With DFT-PBEsol, we obtain for ordered InP0.6As0.2Sb0.2 (R3m, #160) (remark: doubtful: it relaxed to a cell whose proportions differ from the given one's by over 8%) an E_f of -0.14 eV/atom.
Calculations on In2SeS (P3m1) (P3m1 order with 33% unlike pairs) with PBE+D3(BJ) yield a relative energy vs. the P-6m2 ordering with 33% heteroatomic pairs of 0.012 meV atom⁻¹.
Calculations on CdBi2O6 (C2/m, #12) with WC (remark: doubtful) yield a density of states within about 0.2 eV of the Fermi energy of 0.070 states/eV per atom.
With DFT-r2SCAN, we obtain for ordered W0.5Mo0.5O3 (Fm-3m, #225) an E_f of -2.14 eV/atom.
With r²SCAN+rVV10, we obtain for W3Mo2CrN6 (C2/m, #12) a calculated VBM–CBM gap of 0.00 eV.
Calculations on Nb6NiZn (Pm-3, #200) with DFT-PBEsol yield a calculated VBM–CBM gap of 0.00 eV.
Calculations on TaWC (P3m1, #156) with DFT-PBEsol yield an elastic stiffness c13 of 195.5 GPa, an elastic stiffness c33 of 548.8 GPa, an elastic stiffness c44 of 157.8 GPa, a Poisson's ratio (Hill) of 0.260, a longitudinal acoustic velocity (polycrystalline average) of 5.734 km/s and a shear sound speed (polycrystalline) of 3.264 km/s.
Calculations on ordered Zr0.25Ti0.75Si (Pm, #6) with DFT-r2SCAN yield a length of lattice vector a of 5.085 Å, a lattice parameter b of 3.675 Å, a c of 6.653 Å, a density of 4.638 g/cm3, a nearest-neighbor distance averaged over all atoms of 2.507 Å and a conventional unit cell angle β of 90.64 degrees.